HfCuSn (#186), +2% uniaxial strain along [1-100], other dimensions held by MACE-MPA-0 (machine-learned potential) (remark: without LO-TO splitting) -> highest optical phonon frequency at Γ 196 cm-1
ThSe₂Cl₂ (#12), +1.5% biaxial strain in the (001) plane by HSE06+D3(BJ) (remark: without LO-TO splitting) -> highest optical phonon frequency at Γ 302 cm-1
TiW₂O₈ (#164) by rVV10 (remark: without LO-TO splitting) -> highest optical phonon frequency at Γ 1011 cm-1
vacancy-ordered double perovskite cesium hafnium iodide by r2SCAN (remark: without LO-TO splitting) -> highest optical phonon frequency at Γ 149 cm-1
ZrNbSn (#139), +3% biaxial strain in the (110) plane, other dimensions held by PBEsol (remark: without LO-TO splitting) -> highest optical phonon frequency at Γ 225 cm-1
BeMg₂Zn₂Te₅ (#160), +2.4% uniaxial strain along [1-100], other dimensions held by PBEsol (remark: without LO-TO splitting) -> highest optical phonon frequency at Γ 464 cm-1
Ta₄W (#166) by EAM (force field) (remark: without LO-TO splitting) -> highest optical phonon frequency at Γ 167 cm-1
CdHg5S4Te2 (P3m1), +2% uniaxial strain along [11-20] by Stillinger-Weber (force field) (remark: without LO-TO splitting) -> highest optical phonon frequency at Γ 355 cm-1